Task: estimate the DFT (r2SCAN) result for a Ga atom (neighbours O at 1.82, 1.84 and 1.87 Å; H at 1.61 Å; nearest metal Ga at 3.04 Å; 1.61 Å from the defect) at an O vacancy holding two H (charge 0; as two H on metals; the missing O was bonded to 2 In and 1 Ga; nearest metals Ga at 1.8 Å, In at 2.3 Å, In at 2.4 Å, Ga at 3.2 Å and Ga at 3.4 Å) in InGaZnO4 in a low-density amorphous state at 5.24 g/cm³ (remark: not checked against measurements; a learned potential made the glass; with the core hole its sign may differ).
Answer: initial-state Ga 1s binding-energy shift (relative to its element's mean in the defect-free film) 0.38 eV and initial-state Ga 1s binding-energy shift (relative to the same atom without the defect) 0.56 eV